At the rev-vdW-DF2//r²SCAN+rVV10 level, the reaction C2H5* → C2H5(g) (desorption of a radical) at a surface N adatom on otherwise H-covered InN(0001)-2×2 with N adatoms (a neighbouring In bears H, 1.30 nm² cell) (remark: not checked against measurements) shows a desorption reaction energy of 3.90 eV.
At the RPBE//r²SCAN+rVV10 level, the reaction SiH3* → SiH3(g) (desorption of a radical) at a surface C atom on otherwise H-covered diamond(110) (a neighbouring C bears H, 1.07 nm² cell) (remark: not checked against measurements) shows a desorption reaction energy of 1.96 eV.
According to rev-vdW-DF2//r²SCAN+rVV10, the reaction Cl* → Cl(g) (desorption of a radical) at a surface Ga atom on otherwise clean GaAs(001) with the c(4×4)α reconstruction (a neighbouring As bears nothing, the dimer is the middle one of its block, 1.28 nm² cell) (remark: not checked against measurements) has a desorption reaction energy of 3.19 eV.
At the r²SCAN+rVV10 level, the reaction Cl* → Cl(g) (desorption of a radical) at a surface C atom on otherwise H-covered diamond(001)-2×1 (a neighbouring C bears H, 1.01 nm² cell) (remark: not checked against measurements) shows a desorption reaction energy of 3.92 eV.
At the HSE06-D3(BJ)//r²SCAN+rVV10 level, the reaction CH3* → CH3(g) (desorption of a radical) at a surface In atom on otherwise clean InP(111)A (2×2) (with a bare neighbouring P atom, 1.80 nm² surface cell) (remark: not checked against measurements) shows a desorption reaction energy of 0.96 eV.